Computed values

| crystal | system | functional | remark | result |
|---|---|---|---|---|
| hydroxylated monoclinic HfO2(-111), with 2.3 terminal OH and 2.3 bridging OH per nm² | Cl atom (in Cl3MoO; bonded to Mo, and to Hf of the surface; Cl-Mo 2.47 Å, Cl-surface Hf 2.70 Å; one of 2 alike) of the adsorbed product of the step O-H* + MoOCl4 → O-MoOCl3* + HCl, coverage 0.76 per nm² | HSE06 ΔSCF on r²SCAN+rVV10 geometries | its lab check passed, but had no case like this; the product may have lower forms | chlorine 2p3/2 ionisation energy referred to the adsorbate-free surface's vacuum level after calibration against a single measured line 204.03 eV |
| reaction Ti(N(CH3)2)2(NH)* → Ti(N(CH3)2)(NH)* + N(CH3)2* on N/Ti-terminated TiN(100) | - | optB88-vdW//rev-vdW-DF2 | the same calculation in rev-vdW-DF2 missed its lab check | transition-state energy relative to the adsorbed reactant 1.81 eV |
| the gas-phase dissociative electron attachment e⁻ + ZnFBr → ZnBr⁻ + F | - | PBE0-D3(BJ)//ωB97X-D3(BJ) | not checked against measurements | thermochemical threshold at 0 K 2.81 eV |
| isolated neutral Ga–Nb atom pair | lowest-energy state found, with respect to the isolated atoms | scalar-relativistic Hartree-Fock | not checked against measurements | interaction potential at an internuclear distance of 0.3 Å 8122.4 eV; interaction potential at an internuclear distance of 0.35 Å 5481.5 eV; interaction potential at an internuclear distance of 0.4 Å 3795.4 eV; interaction potential at an internuclear distance of 0.45 Å 2710.4 eV; interaction potential at an internuclear distance of 0.5 Å 2001.2 eV; interaction potential at an internuclear distance of 0.6 Å 1078.2 eV |